A free-standing 1.57 nm diameter [110] nanowire of tetragonal tantalum phosphide (TaP) (I4₁md, No. 109) (58 atoms per repeat, as Ta29P29, 300 K, current along the wire) was studied in RPBE on rescaled r2SCAN geometries (remark: not checked against measurements; partly reconstructed from the ideal cut), where its ballistic conductance at E − EF = -0.2 eV equals 5.50 G₀, its ballistic conductance at E − EF = -0.1 eV equals 5.11 G₀, its ballistic conductance at E − EF = +0.1 eV equals 5.93 G₀ and its ballistic conductance at E − EF = +0.2 eV equals 6.23 G₀.
A free-standing 0.86 nm diameter [001] nanowire of orthorhombic iridium monosilicide (IrSi) (Pnma, No. 62) (26 atoms per repeat, as Ir13Si13, 300 K, current along the wire) was studied in PBEsol + non-self-consistent spin-orbit coupling on rescaled r2SCAN geometries (remark: not checked against measurements), where its ballistic conductance at E − EF = -0.2 eV equals 2.01 G₀, its ballistic conductance at E − EF = -0.1 eV equals 1.78 G₀, its ballistic conductance at E − EF = +0.1 eV equals 2.48 G₀ and its ballistic conductance at E − EF = +0.2 eV equals 1.75 G₀.
Within r2SCAN on rescaled PBEsol geometries, a free-standing 0.61 nm diameter [110] nanowire of cubic nickel (Ni) (Fm3̄m, No. 225) (7 atoms per repeat, 300 K, current along the wire) (remark: not checked against measurements) is found to have a ballistic conductance at E − EF = -0.2 eV of 5.94 G₀, a ballistic conductance at E − EF = -0.1 eV of 6.95 G₀, a ballistic conductance at E − EF = +0.1 eV of 7.05 G₀ and a ballistic conductance at E − EF = +0.2 eV of 6.38 G₀.
Within r2SCAN, a free-standing 0.47 nm diameter [100] nanowire of orthorhombic hafnium disilicide (HfSi₂) (Cmcm, No. 63) (4 atoms per repeat, as HfSi3, 300 K, current along the wire) (remark: not checked against measurements; magnetic here, unlike the bulk, perhaps spuriously) is found to have a ballistic conductance at E − EF = -0.2 eV of 3.11 G₀, a ballistic conductance at E − EF = -0.1 eV of 2.04 G₀, a ballistic conductance at E − EF = +0.1 eV of 1.95 G₀ and a ballistic conductance at E − EF = +0.2 eV of 1.38 G₀.
Within r2SCAN, a free-standing 1.07 nm diameter [110] nanowire of cubic purple plague (AuAl₂) (Fm3̄m, No. 225) (21 atoms per repeat, as Al14Au7, 300 K, current along the wire) (remark: not checked against measurements; partly reconstructed from the ideal cut) is found to have a conductance in the ballistic limit of 6.44 G₀, a G_ballistic/A of 0.559 ×10¹⁵ S/m², a Sharvin conductance per unit area relative to the bulk value of 0.784 and a conductivity ratio σ/σ_bulk assuming equal, constant relaxation times of 0.527.
Within PBEsol on rescaled r2SCAN geometries, a free-standing 0.44 nm diameter [100] nanowire of cubic hafnium nitride (HfN) (Fm3̄m, No. 225) (6 atoms per repeat, as Hf3N3, 300 K, current along the wire) (remark: not checked against measurements; run without spin, though it may be magnetic) is found to have a ballistic conductance at E − EF = -0.2 eV of 1.00 G₀, a ballistic conductance at E − EF = -0.1 eV of 1.01 G₀, a ballistic conductance at E − EF = +0.1 eV of 1.96 G₀ and a ballistic conductance at E − EF = +0.2 eV of 1.99 G₀.
A free-standing 0.83 nm diameter [100] nanowire of tetragonal ditantalum silicide (Ta₂Si) (I4/mcm, No. 140) (21 atoms per repeat, as Ta14Si7, 300 K, current along the wire) was studied in r2SCAN (remark: not checked against measurements; magnetic here, unlike the bulk, perhaps spuriously; functionals differ widely on its moments; another spin state competes; another spin state is nearly tied, and may conduct very differently), where its conductance in the ballistic limit equals 1.97 G₀, its G_ballistic/A equals 0.280 ×10¹⁵ S/m², its Sharvin conductance per unit area relative to the bulk value equals 0.680, its conductivity ratio σ/σ_bulk assuming equal, constant relaxation times equals 0.517 and its relative contribution of the higher-conductance spin channel to the ballistic conductance equals 50 %.
A free-standing 0.65 nm diameter [0001] nanowire of trigonal ditantalum nitride (Ta₂N) (P3̄m1, No. 164) (12 atoms per repeat, as Ta8N4, 300 K, current along the wire) was studied in r2SCAN (remark: not checked against measurements; magnetic here, unlike the bulk, perhaps spuriously; another spin state competes; very sensitive to the Fermi level), where its ballistic conductance at E − EF = -0.2 eV equals 1.52 G₀, its ballistic conductance at E − EF = -0.1 eV equals 1.21 G₀, its ballistic conductance at E − EF = +0.1 eV equals 1.27 G₀ and its ballistic conductance at E − EF = +0.2 eV equals 2.17 G₀.
Within r2SCAN, a free-standing 0.81 nm diameter [100] nanowire of orthorhombic dinickel silicide (Ni₂Si) (Pnma, No. 62) (24 atoms per repeat, as Ni16Si8, 300 K, current along the wire) (remark: not checked against measurements; partly reconstructed from the ideal cut; very sensitive to the Fermi level) is found to have a ballistic conductance at E − EF = -0.2 eV of 2.94 G₀, a ballistic conductance at E − EF = -0.1 eV of 3.25 G₀, a ballistic conductance at E − EF = +0.1 eV of 3.98 G₀ and a ballistic conductance at E − EF = +0.2 eV of 5.21 G₀.
A free-standing 0.45 nm diameter [100] nanowire of orthorhombic titanium disilicide (TiSi₂) (Cmcm, No. 63) (4 atoms per repeat, as TiSi3, 300 K, current along the wire) was studied in RPBE on rescaled r2SCAN geometries (remark: not checked against measurements; partly reconstructed from the ideal cut; very sensitive to the Fermi level), where its conductance in the ballistic limit equals 2.04 G₀, its G_ballistic/A equals 0.963 ×10¹⁵ S/m², its Sharvin conductance per unit area relative to the bulk value equals 2.70, its conductivity ratio σ/σ_bulk assuming equal, constant relaxation times equals 2.09 and its G↑/(G↑ + G↓) in the ballistic limit (↑ = majority spin) equals 62 %.
A free-standing 0.77 nm diameter [010] nanowire of orthorhombic Cu₃Al (Pmmn, No. 59) (with the a axis shorter than b, 20 atoms per repeat, as Al5Cu15, 300 K, current along the wire) was studied in RPBE on rescaled r2SCAN geometries (remark: not checked against measurements), where its ballistic conductance at E − EF = -0.2 eV equals 5.39 G₀, its ballistic conductance at E − EF = -0.1 eV equals 5.08 G₀, its ballistic conductance at E − EF = +0.1 eV equals 5.75 G₀ and its ballistic conductance at E − EF = +0.2 eV equals 5.59 G₀.
Within PBEsol on rescaled r2SCAN geometries, a free-standing 1.15 nm diameter [100] nanowire of cubic platinum dialuminide (PtAl₂) (Fm3̄m, No. 225) (36 atoms per repeat, as Al24Pt12, 300 K, current along the wire) (remark: not checked against measurements; partly reconstructed from the ideal cut) is found to have a ballistic conductance at E − EF = -0.2 eV of 5.54 G₀, a ballistic conductance at E − EF = -0.1 eV of 5.37 G₀, a ballistic conductance at E − EF = +0.1 eV of 5.36 G₀ and a ballistic conductance at E − EF = +0.2 eV of 5.96 G₀.